rock-salt sodium fluoride, lithium replacing sodium, substituted fraction x = 1/16
functional: mBJ
calculated maximum gap around the Fermi energy: 11.14 eV
calculated highest occupied to lowest unoccupied eigenvalue gap: 11.14 eV
expt.: undoped NaF (Fm-3m): band gap 11.5 eV (approximate)

calcite-type cobalt carbonate
functional: TASK
remark: not the ground state
largest local spin magnetic moment μ_spin: 2.707 μB

IrAl3 (P63/mmc), (11-20) surface, 4.3 Å film
functional: PBE
DOS near EF (about ±0.2 eV): 0.340 states/eV per atom

B20 CoSi (P213), Sn substituting for Si, 1 in 16
functional: PBE
unit-cell parameter a: 4.472 angstrom
average distance from the dopant site to its 13 nearest neighbors: 2.649 angstrom
ΔV/V (per-atom volumes): 2.956 %

TaPbS₂ (#194), neutral lead-on-sulfur antisite defect, 32-atom cell, μi = μi(pure element)
functional: PET-OMat-S (machine-learned potential)
defect formation enthalpy ΔHf: 3.51 eV

orthorhombic strontium hafnate (#62), (1 0 0) facet, 5.8 Å thick film
functional: PBEsol
IP: 4.97 eV

Pd3Fe (Pmmn), (100) surface, 8.9 Å film
functional: PBE
E_surf: 1.44 J m⁻²

Sn3PtSe8 (P-3m1), neutral Se vacancy (site 3 of 4), 36-atom cell
functional: r2SCAN+rVV10
remark: doubtful
cell spin magnetic moment: 0.228 μB
largest local spin magnetic moment μ_spin: 0.019 μB

Hf4Se3STe4, sheet
functional: WC
remark: doubtful: it includes the strain energy of another functional's geometry
E_form: -1.08 eV/atom

Fe₂CoNi (#44), (1 0 0) facet, 4.9 Å thick film
functional: r²SCAN
DOS near EF (about ±0.2 eV): 0.743 states/eV per atom
spin polarization around the Fermi energy: -56.77 %
largest local spin magnetic moment μ_spin: 3.095 μB

Zr₆AlSn (#200), neutral zirconium-site vacancy, periodic cell with 32 atoms
functional: r²SCAN
average outward displacement of the defect's nearest neighbors: -0.006 angstrom
maximum host-atom displacement: 0.252 angstrom

ordered In₀.₅Ga₀.₅Se (#156), two-dimensional (2D) nanosheet, 1-layer
functional: LDA
orientationally averaged effective hole mass (harmonic average): 0.319 m_0

Li3AgPCl (R3m), (11-20) surface, 10.6 Å film
functional: PET-OMat-S (machine-learned potential)
E_surf: 0.27 J m⁻²

HfTi₂MoN₂ (#5)
functional: rSCAN
DOS near EF (about ±0.4 eV): 0.570 states/eV per atom

HfSn₃Ge₂Si₂O₁₆ (#1)
functional: PBEsol
electron effective mass m*: 0.58 m_0

TaB (Cmcm), neutral Ta vacancy, 28-atom cell, Ta-rich
functional: PBEsol
defect formation enthalpy ΔHf: 5.03 eV

YAl₂N₃ (#164)
functional: PBEsol
E_form: -1.35 eV/atom

In₃PAsSb (#8), (0 1 0) facet, 8.7 Å thick film
functional: PBEsol
IP: 4.90 eV

CsCu₄As₃ (#123), tin replacing arsenic (8-fold site), substituted fraction x = 1/12
functional: LDA
DOS near EF (about ±0.4 eV): 0.454 states/eV per atom

In₃As₂Sb (#156), (112̄0) facet, 8.8 Å thick film
functional: PBEsol
E_surf: 0.46 J m⁻²

WSiC₂ (#186), neutral silicon-site vacancy, periodic cell with 32 atoms
functional: PBE
DOS near EF (about ±0.4 eV): 0.344 states/eV per atom

ilmenite nickel titanate (#148), (0001) facet, 18.4 Å thick film
functional: PBEsol+U
largest local spin magnetic moment μ_spin: 1.700 μB

K₂Au₂GeSe₄ (#70), (0 1 0) facet, 7.0 Å thick film
functional: LDA
remark: doubtful: it includes the strain energy of another functional's geometry
E_surf: 0.25 J m⁻²

Rh₂CdPbGe₂ (#8)
functional: SevenNet-0 (machine-learned potential)
compression modulus: 98 GPa